Crystal  Symmetry  Case  Theory  Remark  Result
MnCoCuAl  P4mm  -  PBE  not the ground state  density of electronic states g(E) within roughly 0.4 eV on either side of the Fermi level 0.545 states/eV per atom; spin polarization around the Fermi energy -4.57 %; maximum site-projected spin moment 3.296 μ_B
Au2 Pd1 Pt1  #187  1/1 SL  EAM (force field)  -  compression modulus 190 GPa
Co3 N2 Ni3  #149  2/2 SL  PBEsol  -  net magnetization 0.28 μ_B/atom
K2 Pt1 S2  #71  -  HSE06@PBE  -  computed bandgap energy 2.42 eV
Sb2Te3 (antimony telluride)  -  atomically thin sheet  r2SCAN  doubtful: it includes the strain energy of another functional's geometry  ΔEf -0.11 eV/atom
ordered Hf1.5Zr1.5O  #150  1/1 SL  SevenNet-l3i5 (machine-learned potential)  -  compression modulus 128 GPa
ordered AlSb0.25As0.75  #156  -  r2SCAN  -  direction-averaged hole mass mh (harmonic mean) 0.286 m₀
GaInNAs  P3m1  -  PBEsol  -  density of electronic states g(E) within roughly 0.4 eV on either side of the Fermi level 0.324 states/eV per atom